Relaxed structures from a DFT study of octafluorocyclobutane adsorbed on hydroxylated bixbyite In2O3(111), with 3.4 bridging OH per nm²

They can include metastable forms and reference structures, such as a clean host or a free molecule. Learned potentials proposed many of the starting structures, and made any amorphous part.

A slab (C4F8H12In48O78), relaxed in r2SCAN+rVV10 with the first 49 atoms held:
150
Lattice="14.3236 0 0 -7.1618 12.4046 0 0 0 32" pbc="T T F"
H 4.276 0.312 5.001
H 11.913 3.546 5
H 5.291 8.563 5
H 0.086 6.326 5.257
H -1.729 9.163 5.256
H 1.632 9.319 5.257
O 4.125 0.157 5.938
O 12.12 3.493 5.937
O 5.232 8.755 5.94
O -0.043 6.332 6.211
O 1.694 9.202 6.211
O -1.659 9.272 6.21
O 3.449 5.996 6.622
O -3.696 6.417 6.621
O 0.241 12.394 6.621
O 8.838 3.029 6.812
O 5.363 3.233 6.812
O 7.277 6.14 6.812
O 10.528 0.131 6.859
O 2.008 3.218 6.858
O 8.942 9.053 6.859
In -1.904 5.331 7.169
In 3.492 8.091 7.17
In -1.595 11.385 7.169
In 3.666 1.933 7.328
In 7.031 1.986 7.265
In 10.812 2.209 7.328
In 9.084 5.096 7.264
In 5.364 5.319 7.264
In 7 8.26 7.328
In -0.003 8.269 7.389
In 1.7 5.216 7.525
In -3.497 8.32 7.525
In 1.79 11.269 7.525
In 0.347 2.245 7.673
In -5.394 10.978 7.673
In 5.04 11.583 7.672
O 1.87 0.644 7.817
O 12.826 1.298 7.816
O 6.782 10.46 7.818
O -0.257 4.351 8.133
O 3.517 10.007 8.134
O -3.268 10.448 8.133
O 5.279 0.783 8.196
O 11.002 4.181 8.196
O 5.197 7.437 8.195
O -1.653 7.294 8.305
O 1.667 7.327 8.305
O -0.021 10.185 8.306
O 7.313 2.245 9.328
O 5.448 4.945 9.327
O 8.719 5.212 9.328
O 10.551 1.842 9.525
O 3.478 2.343 9.524
O 7.449 8.217 9.525
O 1.941 4.882 9.689
O -3.907 8.279 9.691
O 1.958 11.645 9.69
O 0.291 2.021 9.848
O -5.561 11.139 9.848
O 5.261 11.647 9.848
In 2.057 0.872 10.168
In 5.415 1.281 10.206
In 12.535 1.346 10.167
In 10.501 4.05 10.206
In 5.562 7.071 10.205
In 6.886 10.185 10.166
In 0.001 4.138 10.312
In -3.581 10.333 10.312
In 3.572 10.337 10.312
In 7.16 4.133 10.364
In 8.759 1.198 10.462
In 3.818 4.216 10.46
In 1.786 6.926 10.454
In 8.902 6.988 10.463
In -2.058 7.392 10.455
In 0.265 10.488 10.456
O -0.293 6.25 10.772
O 1.89 9.026 10.774
O -1.606 9.531 10.774
O -1.934 3.388 10.946
O 5.192 9.038 10.945
O -3.265 12.384 10.946
O 6.874 0.047 11.133
O 10.838 5.932 11.133
O 3.763 6.424 11.13
O 5.598 3.041 11.373
O 8.886 3.327 11.374
O 6.995 6.033 11.372
O 12.649 0.943 12.309
O 1.651 0.975 12.313
O 7.181 10.479 12.313
O 9.131 0.843 12.464
O 0.267 3.944 12.49
O 3.325 4.071 12.461
O 9.015 7.486 12.47
O -3.885 10.201 12.487
O 3.608 10.664 12.49
O 1.489 6.978 12.805
O -1.862 7.62 12.799
O 0.367 10.203 12.807
In -0.347 6.03 12.952
In 2.107 9.088 12.953
In -1.773 9.685 12.955
In -1.694 3.053 13.108
In 5.358 9.416 13.105
In -3.673 12.341 13.109
In 14.321 -0.001 13.209
In 7.329 0.002 13.327
In 3.5 6.051 13.323
In 10.654 6.345 13.325
In 8.962 2.949 13.447
In 5.236 3.163 13.446
In 7.287 6.281 13.444
In 10.836 0.176 13.465
In 1.895 2.93 13.464
In 8.748 9.299 13.467
O -2.005 5.054 13.774
O 3.783 8.14 13.768
O -1.786 11.609 13.775
O 7.052 2.117 13.889
O 8.963 5.046 13.887
O 5.473 5.232 13.883
O 3.679 1.836 14.038
O 10.891 2.267 14.038
O 6.9 8.294 14.051
O 0.033 1.94 14.404
O -5.505 11.398 14.407
O 5.465 11.475 14.397
O 2.188 4.781 14.702
O -4.09 8.139 14.681
O 1.929 11.899 14.7
H 5.531 11.343 15.349
H -0.103 1.947 15.358
H -5.439 11.499 15.363
H 2.379 4.743 15.643
H -4.169 8.028 15.632
H 1.868 12.078 15.642
F 5.104 7.015 16.296
F 5.284 9.21 16.296
F 7.798 6.864 16.352
F 7.934 9.016 16.792
C 5.691 8.068 16.858
C 7.245 7.881 17.011
C 5.552 8.058 18.425
C 7.048 7.611 18.549
F 7.167 6.313 18.852
F 4.65 7.213 18.924
F 5.353 9.289 18.922
F 7.806 8.344 19.366

A slab (C4F8H12In48O78), relaxed in r2SCAN+rVV10 with the first 49 atoms held:
150
Lattice="14.3236 0 0 -7.1618 12.4046 0 0 0 32" pbc="T T F"
H 4.276 0.312 5.001
H 11.913 3.546 5
H 5.291 8.563 5
H 0.086 6.326 5.257
H -1.729 9.163 5.256
H 1.632 9.319 5.257
O 4.125 0.157 5.938
O 12.12 3.493 5.937
O 5.232 8.755 5.94
O -0.043 6.332 6.211
O 1.694 9.202 6.211
O -1.659 9.272 6.21
O 3.449 5.996 6.622
O -3.696 6.417 6.621
O 0.241 12.394 6.621
O 8.838 3.029 6.812
O 5.363 3.233 6.812
O 7.277 6.14 6.812
O 10.528 0.131 6.859
O 2.008 3.218 6.858
O 8.942 9.053 6.859
In -1.904 5.331 7.169
In 3.492 8.091 7.17
In -1.595 11.385 7.169
In 3.666 1.933 7.328
In 7.031 1.986 7.265
In 10.812 2.209 7.328
In 9.084 5.096 7.264
In 5.364 5.319 7.264
In 7 8.26 7.328
In -0.003 8.269 7.389
In 1.7 5.216 7.525
In -3.497 8.32 7.525
In 1.79 11.269 7.525
In 0.347 2.245 7.673
In -5.394 10.978 7.673
In 5.04 11.583 7.672
O 1.87 0.644 7.817
O 12.826 1.298 7.816
O 6.782 10.46 7.818
O -0.257 4.351 8.133
O 3.517 10.007 8.134
O -3.268 10.448 8.133
O 5.279 0.783 8.196
O 11.002 4.181 8.196
O 5.197 7.437 8.195
O -1.653 7.294 8.305
O 1.667 7.327 8.305
O -0.021 10.185 8.306
O 7.313 2.245 9.328
O 5.447 4.946 9.327
O 8.718 5.212 9.327
O 10.551 1.843 9.525
O 3.479 2.342 9.524
O 7.448 8.217 9.525
O 1.94 4.883 9.69
O -3.906 8.278 9.69
O 1.959 11.645 9.691
O 0.29 2.021 9.848
O -5.56 11.137 9.848
O 5.262 11.647 9.848
In 2.058 0.871 10.166
In 5.416 1.282 10.206
In 12.535 1.345 10.169
In 10.502 4.05 10.205
In 5.561 7.071 10.205
In 6.886 10.184 10.168
In 0 4.138 10.313
In -3.58 10.331 10.313
In 3.574 10.337 10.314
In 7.159 4.135 10.363
In 8.76 1.198 10.463
In 3.817 4.217 10.461
In 1.785 6.927 10.456
In 8.901 6.987 10.462
In -2.059 7.391 10.456
In 0.267 10.488 10.456
O -0.294 6.25 10.775
O 1.892 9.026 10.775
O -1.604 9.529 10.775
O -1.935 3.386 10.948
O 5.191 9.038 10.948
O -3.262 12.381 10.945
O 6.878 0.049 11.134
O 10.841 5.93 11.133
O 3.762 6.424 11.132
O 5.598 3.042 11.373
O 8.886 3.329 11.371
O 6.993 6.033 11.373
O 12.643 0.944 12.315
O 1.653 0.974 12.305
O 7.179 10.483 12.313
O 9.137 0.853 12.467
O 0.266 3.946 12.489
O 3.325 4.071 12.462
O 9.022 7.485 12.463
O -3.882 10.196 12.49
O 3.608 10.665 12.493
O 1.488 6.981 12.806
O -1.865 7.62 12.808
O 0.369 10.205 12.806
In -0.348 6.03 12.956
In 2.109 9.089 12.955
In -1.768 9.685 12.955
In -1.69 3.053 13.109
In 5.36 9.412 13.111
In -3.673 12.34 13.107
In 14.323 -0.001 13.207
In 7.329 0.004 13.328
In 3.497 6.052 13.327
In 10.65 6.343 13.327
In 8.955 2.949 13.441
In 5.233 3.163 13.446
In 7.28 6.286 13.446
In 10.836 0.177 13.472
In 1.895 2.928 13.461
In 8.75 9.295 13.464
O -2.006 5.053 13.78
O 3.783 8.141 13.775
O -1.785 11.609 13.774
O 7.047 2.116 13.885
O 8.953 5.045 13.887
O 5.468 5.234 13.891
O 3.677 1.834 14.037
O 6.91 8.299 14.04
O 10.893 2.279 14.059
O 0.051 1.931 14.39
O -5.499 11.403 14.401
O 5.461 11.469 14.406
O 2.176 4.78 14.697
O -4.117 8.118 14.702
O 1.925 11.903 14.699
H -0.091 1.937 15.342
H 5.513 11.358 15.361
H -5.423 11.52 15.354
H 2.362 4.745 15.64
H -4.241 7.974 15.644
H 1.866 12.1 15.638
F 9.081 2.682 16.285
F 12.507 2.598 16.535
F 10.493 4.361 16.467
F 11.095 0.928 16.755
C 10.139 3.171 16.94
C 11.365 2.198 17.098
C 9.96 3.176 18.505
C 11.318 2.407 18.656
F 8.916 2.438 18.9
F 12.31 3.195 19.092
F 9.915 4.38 19.074
F 11.27 1.289 19.382

A slab (C4F8H12In48O78), relaxed in r2SCAN+rVV10 with the first 49 atoms held:
150
Lattice="14.3236 0 0 -7.1618 12.4046 0 0 0 32" pbc="T T F"
H 4.276 0.312 5.001
H 11.913 3.546 5
H 5.291 8.563 5
H 0.086 6.326 5.257
H -1.729 9.163 5.256
H 1.632 9.319 5.257
O 4.125 0.157 5.938
O 12.12 3.493 5.937
O 5.232 8.755 5.94
O -0.043 6.332 6.211
O 1.694 9.202 6.211
O -1.659 9.272 6.21
O 3.449 5.996 6.622
O -3.696 6.417 6.621
O 0.241 12.394 6.621
O 8.838 3.029 6.812
O 5.363 3.233 6.812
O 7.277 6.14 6.812
O 10.528 0.131 6.859
O 2.008 3.218 6.858
O 8.942 9.053 6.859
In -1.904 5.331 7.169
In 3.492 8.091 7.17
In -1.595 11.385 7.169
In 3.666 1.933 7.328
In 7.031 1.986 7.265
In 10.812 2.209 7.328
In 9.084 5.096 7.264
In 5.364 5.319 7.264
In 7 8.26 7.328
In -0.003 8.269 7.389
In 1.7 5.216 7.525
In -3.497 8.32 7.525
In 1.79 11.269 7.525
In 0.347 2.245 7.673
In -5.394 10.978 7.673
In 5.04 11.583 7.672
O 1.87 0.644 7.817
O 12.826 1.298 7.816
O 6.782 10.46 7.818
O -0.257 4.351 8.133
O 3.517 10.007 8.134
O -3.268 10.448 8.133
O 5.279 0.783 8.196
O 11.002 4.181 8.196
O 5.197 7.437 8.195
O -1.653 7.294 8.305
O 1.667 7.327 8.305
O -0.021 10.185 8.306
O 7.313 2.245 9.329
O 5.447 4.944 9.328
O 8.717 5.21 9.327
O 10.55 1.843 9.525
O 3.479 2.343 9.525
O 7.448 8.217 9.524
O 1.941 4.882 9.69
O -3.907 8.279 9.689
O 1.959 11.646 9.691
O 0.29 2.02 9.848
O -5.559 11.139 9.848
O 5.262 11.647 9.847
In 2.057 0.872 10.168
In 5.416 1.282 10.206
In 12.534 1.345 10.167
In 10.501 4.049 10.205
In 5.561 7.071 10.205
In 6.886 10.184 10.168
In 0.001 4.138 10.312
In -3.581 10.332 10.313
In 3.574 10.336 10.313
In 7.159 4.134 10.365
In 8.76 1.198 10.464
In 3.817 4.216 10.463
In 1.785 6.927 10.455
In 8.901 6.987 10.46
In -2.059 7.393 10.454
In 0.267 10.488 10.456
O -0.294 6.25 10.774
O 1.891 9.025 10.774
O -1.605 9.53 10.773
O -1.934 3.385 10.947
O 5.192 9.037 10.947
O -3.263 12.382 10.947
O 6.878 0.049 11.134
O 10.841 5.931 11.13
O 3.762 6.423 11.132
O 5.599 3.04 11.377
O 8.887 3.329 11.375
O 6.992 6.033 11.373
O 12.64 0.941 12.314
O 1.65 0.977 12.31
O 7.182 10.482 12.31
O 9.137 0.854 12.469
O 0.267 3.944 12.489
O 3.325 4.071 12.464
O 9.021 7.487 12.46
O -3.881 10.198 12.491
O 3.607 10.664 12.487
O 1.488 6.981 12.806
O -1.865 7.622 12.807
O 0.368 10.204 12.802
In -0.348 6.031 12.953
In 2.109 9.09 12.955
In -1.768 9.688 12.953
In -1.689 3.051 13.106
In 5.36 9.411 13.11
In -3.674 12.341 13.109
In 7.158 12.402 13.208
In 7.331 0.003 13.327
In 3.496 6.052 13.327
In 10.649 6.346 13.322
In 8.959 2.953 13.447
In 5.234 3.163 13.45
In 7.279 6.287 13.446
In 10.837 0.172 13.468
In 1.893 2.929 13.465
In 8.75 9.296 13.463
O -2.009 5.053 13.767
O 3.783 8.14 13.774
O -1.783 11.612 13.774
O 7.052 2.118 13.894
O 8.954 5.049 13.884
O 5.467 5.234 13.891
O 3.677 1.835 14.04
O 6.91 8.298 14.039
O 10.892 2.275 14.062
O 0.031 1.93 14.394
O -5.5 11.404 14.401
O 5.463 11.452 14.396
O 2.171 4.779 14.698
O -4.118 8.118 14.702
O 1.929 11.881 14.691
H -0.128 1.944 15.344
H 5.518 11.345 15.351
H -5.428 11.521 15.355
H 2.355 4.744 15.641
H -4.261 7.964 15.64
H 1.862 12.074 15.629
F 10.636 4.255 16.22
F -1.662 3.405 16.391
F 11.563 0.965 16.55
F 9.556 1.842 16.746
C 11.41 3.413 16.882
C 10.842 1.961 17.086
C 11.406 3.621 18.443
C 11.041 2.109 18.64
F 10.429 4.441 18.847
F -1.753 3.998 18.975
F 12.079 1.387 19.089
F 9.961 1.867 19.381

A slab (C4F8H12In48O78), relaxed in r2SCAN+rVV10 with the first 49 atoms held:
150
Lattice="14.3236 0 0 -7.1618 12.4046 0 0 0 32" pbc="T T F"
H 4.276 0.312 5.001
H 11.913 3.546 5
H 5.291 8.563 5
H 0.086 6.326 5.257
H -1.729 9.163 5.256
H 1.632 9.319 5.257
O 4.125 0.157 5.938
O 12.12 3.493 5.937
O 5.232 8.755 5.94
O -0.043 6.332 6.211
O 1.694 9.202 6.211
O -1.659 9.272 6.21
O 3.449 5.996 6.622
O -3.696 6.417 6.621
O 0.241 12.394 6.621
O 8.838 3.029 6.812
O 5.363 3.233 6.812
O 7.277 6.14 6.812
O 10.528 0.131 6.859
O 2.008 3.218 6.858
O 8.942 9.053 6.859
In -1.904 5.331 7.169
In 3.492 8.091 7.17
In -1.595 11.385 7.169
In 3.666 1.933 7.328
In 7.031 1.986 7.265
In 10.812 2.209 7.328
In 9.084 5.096 7.264
In 5.364 5.319 7.264
In 7 8.26 7.328
In -0.003 8.269 7.389
In 1.7 5.216 7.525
In -3.497 8.32 7.525
In 1.79 11.269 7.525
In 0.347 2.245 7.673
In -5.394 10.978 7.673
In 5.04 11.583 7.672
O 1.87 0.644 7.817
O 12.826 1.298 7.816
O 6.782 10.46 7.818
O -0.257 4.351 8.133
O 3.517 10.007 8.134
O -3.268 10.448 8.133
O 5.279 0.783 8.196
O 11.002 4.181 8.196
O 5.197 7.437 8.195
O -1.653 7.294 8.305
O 1.667 7.327 8.305
O -0.021 10.185 8.306
O 7.312 2.247 9.328
O 5.447 4.945 9.328
O 8.718 5.212 9.327
O 10.55 1.843 9.524
O 3.479 2.343 9.525
O 7.447 8.216 9.525
O 1.941 4.882 9.691
O -3.906 8.279 9.69
O 1.958 11.646 9.689
O 0.29 2.02 9.848
O -5.56 11.139 9.848
O 5.261 11.647 9.847
In 2.056 0.873 10.167
In 5.415 1.282 10.206
In 12.535 1.345 10.168
In 10.502 4.05 10.206
In 5.561 7.07 10.205
In 6.885 10.184 10.167
In -0.001 4.138 10.312
In -3.581 10.331 10.312
In 3.573 10.338 10.313
In 7.159 4.135 10.365
In 8.759 1.199 10.461
In 3.817 4.216 10.464
In 1.784 6.927 10.455
In 8.902 6.987 10.463
In -2.058 7.391 10.456
In 0.266 10.489 10.455
O -0.294 6.249 10.774
O 1.891 9.027 10.773
O -1.605 9.53 10.774
O -1.935 3.386 10.947
O 5.19 9.036 10.946
O -3.265 12.383 10.947
O 6.875 0.048 11.131
O 10.841 5.931 11.133
O 3.762 6.42 11.133
O 5.598 3.042 11.374
O 8.887 3.329 11.374
O 6.993 6.033 11.376
O 12.648 0.942 12.312
O 1.655 0.982 12.314
O 7.179 10.484 12.309
O 9.132 0.846 12.462
O 0.266 3.942 12.486
O 3.329 4.064 12.47
O 9.022 7.486 12.464
O -3.882 10.198 12.489
O 3.608 10.665 12.491
O 1.489 6.984 12.798
O -1.862 7.622 12.807
O 0.369 10.207 12.806
In -0.344 6.028 12.955
In 2.109 9.09 12.952
In -1.768 9.687 12.953
In -1.694 3.054 13.11
In 5.36 9.412 13.108
In -3.677 12.338 13.106
In 14.321 0 13.208
In 7.33 0.006 13.323
In 3.496 6.054 13.325
In 10.653 6.348 13.327
In 8.964 2.954 13.447
In 5.237 3.17 13.447
In 7.282 6.288 13.449
In 10.834 0.176 13.465
In 1.891 2.93 13.468
In 8.749 9.297 13.464
O -2.005 5.055 13.775
O 3.782 8.142 13.775
O -1.784 11.613 13.769
O 7.054 2.124 13.886
O 8.959 5.05 13.891
O 5.467 5.238 13.892
O 10.891 2.268 14.04
O 6.909 8.3 14.039
O 3.685 1.83 14.057
O 0.034 1.941 14.403
O -5.511 11.404 14.394
O 5.462 11.463 14.402
O 2.146 4.799 14.68
O -4.111 8.13 14.698
O 1.924 11.908 14.702
H -5.423 11.531 15.344
H -0.085 1.948 15.358
H 5.526 11.342 15.355
H 2.311 4.777 15.627
H -4.239 7.985 15.64
H 1.861 12.104 15.641
F 5.616 0.998 16.297
F -3.452 12.3 16.322
F 4.259 3.303 16.496
F 2.371 2.19 16.693
C 4.43 0.877 16.879
C 3.667 2.243 17.046
C 4.526 0.746 18.447
C 3.861 2.158 18.607
F 5.768 0.657 18.925
F -3.39 12.159 18.939
F 4.694 3.086 19.086
F 2.722 2.16 19.307
